| Compound | Space group | Theory | Result |
|---|---|---|---|
| GeMnMoRh | F-43m | r²SCAN | number of 4d electrons per molybdenum atom in filled states 5.5; barycentre of the filled part of the Mo 4d band referenced to the Fermi energy -2.57 eV; number of 3d electrons per manganese atom in filled states 5.6; barycentre of the filled part of the Mn 3d band referenced to the Fermi energy -2.78 eV; number of 4d electrons per rhodium atom in filled states 8.4; barycentre of the filled part of the Rh 4d band referenced to the Fermi energy -3.19 eV |
| Cu5PtCl12 | C2/m | r2SCAN+U+rVV10 | number of 3d electrons per copper atom in filled states 9.6; band center ε_3d − E_VBM of occupied Cu states -3.27 eV; number of 5d electrons per platinum atom in filled states 8.0; band center ε_5d − E_VBM of occupied Pt states -4.99 eV; number of 3p electrons per chlorine atom in filled states 5.4; band center ε_3p − E_VBM of occupied Cl states -3.71 eV |
| As4HfNi3PdTiZr | Pm | r²SCAN | number of 5d electrons per hafnium atom in filled states 3.2; barycentre of the filled part of the Hf 5d band referenced to the Fermi energy -3.33 eV; number of 4d electrons per zirconium atom in filled states 3.1; barycentre of the filled part of the Zr 4d band referenced to the Fermi energy -3.12 eV; number of 3d electrons per titanium atom in filled states 3.0; barycentre of the filled part of the Ti 3d band referenced to the Fermi energy -2.34 eV |
| InIr2U2 | P4/mbm | r²SCAN | number of 6d electrons per uranium atom in filled states 2.8; barycentre of the filled part of the U 6d band referenced to the Fermi energy -3.23 eV; number of 5f electrons per uranium atom in filled states 2.9; barycentre of the filled part of the U 5f band referenced to the Fermi energy -0.96 eV; number of 5d electrons per iridium atom in filled states 7.8; barycentre of the filled part of the Ir 5d band referenced to the Fermi energy -3.12 eV |